formula, space group, system, functional, remark, density of states within about 0.4 eV of the Fermi level [states/eV per atom], spin polarisation near the Fermi level [%], net spin moment of the cell [μB], largest spin moment on one atom [μB]
L10 NiPt, P4/mmm, "Cd substituting for Pt, 12.5% Cd", MS-B86bl, "doubtful: the cells may be in different spin or electronic states, so their differences needn't come from the stated change", 1.054, -46.98, 8.558, 0.830